Calculated properties

Calculations on the reaction O-H* + Ru(cymene)(chd) → O-Ru(chd)(cymene·H)* (Ru(cymene)(chd) = (1,3-cyclohexadiene)(p-cymene)ruthenium) at a full inhibitor layer of acetic acid (bound by AcOH + OH* → C2H3O2* + H2O; 0.7 per nm²) on methylated a-SiO2 representing SiOCH, with surface densities of 2.8 nm⁻² for Si-CH3 and 1.4 nm⁻² for OH (1.45 nm² cell, gas at 10 Pa) with transition-state theory on rev-vdW-DF2//r2SCAN+rVV10 (remark: not checked against measurements; an unconfirmed saddle; one patch of a glass that a learned potential made; the product can fall back, so it assumes a further step that takes 1 s; the slab may have a lower form; with estimated vibrations) yield a log10 of the site-normalised net rate (s⁻¹) at 150 °C, parallel reactions not considered of -26.6, a log10 of the site-normalised net rate (s⁻¹) at 250 °C, parallel reactions not considered of -24.7 and a log10 of the site-normalised net rate (s⁻¹) at 350 °C, parallel reactions not considered of -23.3.